Calculated properties

crystal	system	theory	remark	Ec − ε(1+/0) [eV]	Ec − ε(0/1-) [eV]	ε(1+/1-) − Ev [eV]	ε(1+/0) − Ev [eV]	ε(0/1-) − Ev [eV]
one N atom replacing one O atom in a-InGaZnO4	O site originally coordinated by three Zn (1.92, 1.95, 2.22 Å) and one In (2.09 Å)	HSE06 (relaxed in HSE06)	a learned potential made the glass; not checked against measurements, and a related check on crystals missed; one site in one model	0.99	0.59	1.84	1.64	2.04